crystal; case; theory; remark; E_sol (ref. bulk Ru) [eV]; incorporation energy relative to an isolated Ru atom [eV]
Ru atom dissolved interstitially in amorphous Ta2O5; in charge state +4, E_F = (E_VBM + E_CBM)/2, averaged over the most favourable site per cell; r2SCAN meta-GGA; "not checked against measurements; a learned potential made the glass"; 1.42; -4.86